DFT results

KPaN2 (space group R-3m) by DFT-r2SCAN -> calculated minimum direct band gap with spin-orbit coupling 2.35 eV
PdSeIBr (space group P-1, triclinic) by r2SCAN+rVV10 -> calculated minimum direct band gap with spin-orbit coupling 0.92 eV
LiSbBr4 (space group P2/m) by r2SCAN+rVV10 -> calculated minimum direct band gap with spin-orbit coupling 2.17 eV
K6Au2I3Cl (space group C2/m, monoclinic) by r2SCAN+rVV10 -> calculated minimum direct band gap with spin-orbit coupling 3.49 eV
MgHg2S3 (space group Imm2, orthorhombic) by r2SCAN+rVV10 -> calculated minimum direct band gap with spin-orbit coupling 0.91 eV
K2MgThTe4 (space group P2/m) by r2SCAN+rVV10 -> calculated minimum direct band gap with spin-orbit coupling 1.39 eV
C6H4O2NI (space group P2_1, monoclinic) by r2SCAN+rVV10 -> calculated minimum direct band gap with spin-orbit coupling 2.21 eV
LaSb5O12 (space group R-3m, rhombohedral) by DFT-r2SCAN -> calculated minimum direct band gap with spin-orbit coupling 4.07 eV
CsIBr6 (space group C2/m, monoclinic) by r2SCAN+rVV10 -> calculated minimum direct band gap with spin-orbit coupling 1.11 eV
CaAcReO6 (space group P312, trigonal) by DFT-r2SCAN -> calculated minimum direct band gap with spin-orbit coupling 2.36 eV
Bi34Ir3Br37 (space group P1, triclinic) by r2SCAN+rVV10 -> calculated minimum direct band gap with spin-orbit coupling 0.82 eV
NbPtGa (space group F-43m, cubic) by DFT-r2SCAN -> calculated minimum direct band gap with spin-orbit coupling 0.59 eV